Computed values

Sc6NiRu5 (Immm) by r²SCAN -> elastic stiffness C44 48.5 GPa, elastic stiffness C55 86.3 GPa, elastic stiffness C66 48.8 GPa